Computed values

formula, space group, theory, result
Fe6TeO12, R-3, r2SCAN, gain of a spin spiral over the lowest collinear order 0.0 meV per magnetic atom; twist of the spin spiral 0 ° per nm; angle from collinear of the spiral's nearest spins that turn 0.00 °
copper molybdenum oxide (Cu₂MoO₅), "C2/m, monoclinic", r2SCAN+U, gain of a spin spiral over the lowest collinear order 0.0 meV per magnetic atom; twist of the spin spiral 0 ° per nm; angle from collinear of the spiral's nearest spins that turn 0.00 °; share of a twist's cost that competing couplings take away 5 %
manganese platinum germanide (MnPtGe), "Pnma, orthorhombic", r2SCAN, gain of a spin spiral over the lowest collinear order 0.0 meV per magnetic atom; twist of the spin spiral 0 ° per nm; angle from collinear of the spiral's nearest spins that turn 0.00 °
Tl₃LuCd₄Zn₆Mn₂Sc₂S₁₈, "P-3m1, trigonal", r2SCAN, gain of a spin spiral over the lowest collinear order 12.6 meV per magnetic atom; twist of the spin spiral 616 ° per nm; period of the spin spiral 6 Å; angle from collinear of the spiral's nearest spins that turn 60 °
zinc iron oxide (Zn₅Fe₂O₈), "R3m, rhombohedral", r2SCAN+U, gain of a spin spiral over the lowest collinear order 8.7 meV per magnetic atom; twist of the spin spiral 372 ° per nm; period of the spin spiral 10 Å; angle from collinear of the spiral's nearest spins that turn 60 °
gallium iron oxide (FeGaO₃), "P6₃/mmc, hexagonal", r2SCAN+U, gain of a spin spiral over the lowest collinear order 17.5 meV per magnetic atom; twist of the spin spiral 756 ° per nm; period of the spin spiral 5 Å; angle from collinear of the spiral's nearest spins that turn 60 °
Sc₆Mn₃Ni₆RuGa₂, "C2/m, monoclinic", r2SCAN, gain of a spin spiral over the lowest collinear order 12.6 meV per magnetic atom; twist of the spin spiral 222 ° per nm; period of the spin spiral 16 Å; angle from collinear of the spiral's nearest spins that turn 28 °
zinc iron gallium oxide (Zn₇FeGaO₁₀), "R3m, rhombohedral", r2SCAN+U, gain of a spin spiral over the lowest collinear order 15.8 meV per magnetic atom; twist of the spin spiral 374 ° per nm; period of the spin spiral 10 Å; angle from collinear of the spiral's nearest spins that turn 60 °
Fe₃SnO₅F₃, "Pm, monoclinic", r2SCAN+U, gain of a spin spiral over the lowest collinear order 7.6 meV per magnetic atom; twist of the spin spiral 305 ° per nm; period of the spin spiral 12 Å; angle from collinear of the spiral's nearest spins that turn 86 °
potassium gadolinium chloride (KGd₂Cl₄), "C2/m, monoclinic", r2SCAN, gain of a spin spiral over the lowest collinear order 0.0 meV per magnetic atom; twist of the spin spiral 0 ° per nm; angle from collinear of the spiral's nearest spins that turn 0.00 °
Mg₁₂Cd₂Zn₄Ni₃O₂₁, "P-3m1, trigonal", r2SCAN+U, gain of a spin spiral over the lowest collinear order 0.0 meV per magnetic atom; angle from collinear of the spiral's nearest spins that turn 0.00 °; twist of the spin spiral 0 ° per nm
Nd2Cu3O6, C2/m, r2SCAN+U, gain of a spin spiral over the lowest collinear order 2.0 meV per magnetic atom; twist of the spin spiral 225 ° per nm; period of the spin spiral 16 Å